{"formula": "Br-terminated Si(100)-(2×1) (one Br per dimer atom)", "case": "one impact of a neutral 25 eV Ne atom, normal incidence at 0 K, aimed 0.1 Å off the highest Si, the path missing an Br 2.1 Å above the top by 0.77 Å and a top-level Si by 0.10 Å, z measured downward from the host's highest atom, negative above it", "xc": "r2SCAN molecular dynamics", "remark": "one trajectory, not a mean", "depth of the projectile (at 0.8 fs) [Å]": -5.37, "depth of the projectile (at 5 fs) [Å]": -4.72, "depth of the projectile (at 9.3 fs) [Å]": -4.07, "depth of the projectile (at 13.8 fs) [Å]": -3.43, "depth of the projectile (at 17.3 fs) [Å]": -3.09, "depth of the projectile (at 21.1 fs) [Å]": -2.90}